r2SCAN + T-matrix and Boltzmann transport gives Cr incorporated on the In sublattice in rhombohedral IGZO (ZnInGaO4) [R3m, no. 160] (ordered model, neutral, 3 unpaired electrons, 1e20 defects/cm³) (remark: this method missed its lab check; leaves out scattering by the defect's spin or reorientation; the real, disordered material conducts heat much less well) a mean inverse phonon lifetime at 0.5 THz from defect-induced force-constant changes alone of 0.0023 ns⁻¹, a mean inverse phonon lifetime at 1 THz from defect-induced force-constant changes alone of 0.036 ns⁻¹, a mean inverse phonon lifetime at 1.5 THz from defect-induced force-constant changes alone of 0.19 ns⁻¹ and a mean inverse phonon lifetime at 3 THz from defect-induced force-constant changes alone of 21 ns⁻¹.